YInBr₄ (space group C2/m, No. 12) | r2SCAN+rVV10 | minimum yttrium–bromine bond distance d_min: 2.75 Å | minimum indium–bromine bond distance d_min: 3.27 Å
C₄H₆N₈O₄ (space group Fdd2, No. 43) | r2SCAN+rVV10 | heat of formation: -0.1 eV per atom
YNb3(PO4)6 (space group R3) | r2SCAN + spin-orbit coupling | r²SCAN energy gap with spin-orbit interaction: 3.50 eV
Mn₅Ga₃ (space group Cmmm, No. 65) | r2SCAN | Mn 3d orbital occupancy per atom: 5.7 | EF-referenced center of mass of the occupied Mn 3d partial DOS: -2.63 eV | Ga 4s orbital occupancy per atom: 1.2 | EF-referenced center of mass of the occupied Ga 4s partial DOS: -7.06 eV | Ga 4p orbital occupancy per atom: 2.7 | EF-referenced center of mass of the occupied Ga 4p partial DOS: -3.54 eV
La2Ga3Al3 (space group P-6m2) | r2SCAN | colour parameter L*: 84 | CIELAB a*: 1 | b* coordinate in CIELAB colour space: 4 | C*: 5
AgAl₅ (space group P3̄m1, No. 164) | r2SCAN | ⟨V_Bader⟩(Ag): 19.0 Å³ | ⟨V_Bader⟩(Al): 15.6 Å³
ordered Ta₀.₅Nb₀.₅Se₂ (space group C2/m, No. 12) | r2SCAN+rVV10 | Ta 5d partial density of states at the Fermi level per eV per Ta atom: 1.08 | Nb 4d partial density of states at the Fermi level per eV per Nb atom: 1.41 | Se 4p partial density of states at the Fermi level per eV per Se atom: 0.21
Y2Mn3Ge4 (space group Cmce) | r2SCAN | free-carrier plasma frequency: 2.63 eV | vF,rms: 3.62 ×10⁵ m/s | λ × ρ0: 28.2 ×10⁻¹⁶ Ω m² | plasma frequency along the direction where it is lowest: 1.94 eV | maximum plasma frequency: 3.06 eV | resistivity scaling figure of merit ρλ for the best axis: 22.6 ×10⁻¹⁶ Ω m²
Sb₂OF₈ (space group C2/m, No. 12) | r2SCAN+rVV10 (remark: elastically unstable) | ρ_calc: 3.94 g/cm3
Al(SeO₃)₂·2H₂O (space group P2₁/c, No. 14) | r2SCAN+rVV10 | volume: 11 Å3/atom
Rb₃SmHo₂Te₆ (space group C2/m, No. 12) | r2SCAN+rVV10 | effective mass of holes in the a direction: 0.37 m0 | effective hole mass parallel to b: 0.37 m0 | hole effective mass perpendicular to the ab plane: 2.5 m0
Sc₂GaF₉ (space group P3̄m1, No. 164) | r2SCAN | hole eff. mass (ab plane): 3.9 m0 | hole effective mass along [001]: 3.9 m0
Ga₂Al₂Sn (space group I4/mmm, No. 139) | r2SCAN | Al quadrupolar coupling constant CQ (absolute value): 0.245 MHz | highest NQR transition frequency for Al: 0.074 MHz | Vzz at the Sn nucleus: -8.30 ×10²¹ V/m² | quadrupole asymmetry parameter for tin: 0.00
NiCo₂Mn₃(PO₄)₆ (space group P1, No. 1) | r2SCAN+U shifted to the HSE06 gap | static refractive index n(0): 2.04 | high-frequency dielectric constant: 4.14 | real refractive index (589 nm): 2.25 | long-wavelength Δn: 0.044 | birefringence Δn at 589 nm: 0.112 | lowest photon energy with direct absorption coefficient α_dir ≥ 1 μm⁻¹: 2.20 eV
Na₂PdSnF₈ (space group P1̄, No. 2) | r2SCAN shifted to the HSE06 gap | static refractive index n(0): 1.47 | high-frequency dielectric constant: 2.18 | real refractive index (589 nm): 1.49 | long-wavelength Δn: 0.099 | birefringence Δn at 589 nm: 0.108 | Abbe's number: 49
HoCo2In (space group Pmma) | r2SCAN | largest local spin moment inside an atomic sphere, neglecting 4f moments: 1.89 μ_B | ΔE (lowest non-altermagnetic order minus lowest altermagnetic order): -232 meV per magnetic atom